Within PET-MAD-S 1.6 (machine-learned potential), Cd_Ga (site 1 of 2) in ζ′-Ag₂Ga (substitution level 1/9) is found to have a substitution energy of -0.1 eV. Within DFT (PBE), TiIrO₄ [Cmmm] is found to have a bulk modulus B0 of 247 GPa. AlInGa₆As₈ [I4̄2m] was studied in DFT (LDA), where its electron effective mass m* equals 0.03 mₑ. An ultrathin sheet of AlCl₃ [C2/m] (3 monolayers) was studied in PBE+D3(BJ), where its energy of cleavage equals 0.2 J m-2. laurionite-type HPbOBr was studied in PET-OMAD-S (machine-learned potential), where its volume equals 19 Å3/atom. Ga₂Al₃As₄Sb (112̄0) [R3m] (8.2 Å thick film) was studied in DFT (PBEsol), where its ionization potential equals 5.1 eV. A neutral Ta vacancy in TaNb2N3 [P-6m2] (24-atom cell, from the pure elements) was studied in DFT (PBEsol), where its E_f equals 4.1 eV. Neutral Nb_Sb in Nb₃Sb [P4₂/mmc] (-2.4% biaxial (001) strain, 32-atom supercell, Nb-rich conditions) was studied in PET-OMat-S (machine-learned potential), where its E_f equals 0.4 eV. MgO (110) (13.5 Å thick film) was studied in DFT (LDA), where its surface energy σ equals 2.7 J m-2. Experiment gives MgO (Fm-3m) a mean surface energy of 1 J/m² (298 K, in vacuum). C40 TaGe₂ (0001) (11.3 Å thick film) was studied in optB88-vdW, where its work function equals 4.5 eV. Within DFT (r2SCAN), Cl substituting for O (site 1 of 6) in MgZnO2 [P3m1] (5.56% Cl) is found to have a unit-cell edge length a of 3.313 Å, a c-axis length of 15.49 Å, an average bond length at the dopant site (4 nearest neighbors) of 2.468 Å and a ΔV_atom/V_atom of 3.739 %. Within DFT (PBEsol), NiAgIn₄ (100) [I422] (13.6 Å thick film) (remark: doubtful: it includes the strain energy of another functional's geometry) is found to have a surface energy σ of 0.7 J m-2. Within MACE-MPA-0 (machine-learned potential), neutral V_P in Si₂P₂O [Cmc2₁] (30 atoms per supercell, pure elements as reference) is found to have an E_f of 2.1 eV. Within DFT (PBE), neutral Au_Al in MnAu₂Al [Fm3̄m] (supercell of 32 atoms) is found to have an average nearest-neighbor outward relaxation at the defect site of 0.109 Å and a maximum host-atom displacement Δr_max of 0.109 Å. Within DFT (r2SCAN), hexagonal Gd₂O₃ (0001) (5.8 Å thick film) is found to have a max. atomic spin moment ms of 6.750 μ_B. β-LiAsSe₂ (010) (8.1 Å thick film) was studied in DFT (PBEsol), where its ionization potential equals 5.3 eV. As_Te (next to 3 W) in WMoTe₄ [P6̄m2] (substitution level 1/16) was studied in rVV10, where its unit-cell edge length a equals 3.595 Å, its c-axis length equals 14.01 Å, its average bond length at the dopant site (3 nearest neighbors) equals 2.566 Å and its ΔV_atom/V_atom equals -1.787 %. N_O (4-fold site) in HgZnO₂ [R3m] (x_N = 12.5%) was studied in DFT (PBEsol), where its unit-cell edge length a equals 3.310 Å, its c-axis length equals 17.76 Å, its average bond length at the dopant site (4 nearest neighbors) equals 2.001 Å and its ΔV_atom/V_atom equals -0.830 %. As_Sn in α-Sn [Fd3̄m] (substitution level 1/32) was studied in DFT (r2SCAN), where its unit-cell edge length a equals 6.560 Å and its average bond length at the dopant site (4 nearest neighbors) equals 2.755 Å. B1 NbC (001) (9.0 Å thick film) was studied in DFT (PBEsol), where its work function equals 3.7 eV. Measurements on NbC (Fm-3m) find a work function of 4.02 eV (298 K). Within PBE+D3(BJ), neutral W_Mo (site 1 of 2) in WMo₃S₆Se₂ [P6̄m2] (36 atoms per supercell, pure elements as reference) is found to have an E_f of 0.2 eV. I substituting for S (next to 3 In) in InGa3Se2S2 [P3m1] (1 in 8) was studied in PBE+D3(BJ), where its substitution energy equals 1.4 eV. Within DFT (r2SCAN), P_S (4-fold site) in AgTaS₃ [Cmcm] (x_P = 8.33%) is found to have a density of states within about 0.4 eV of the Fermi energy of 0.171 states/eV per atom. Neutral V_S (site 2 of 3) in W₂S₃Se [P3m1] (24 atoms per supercell, pure elements as reference) was studied in DFT (PBE) (remark: doubtful: it includes the strain energy of another functional's geometry), where its E_f equals 3.1 eV.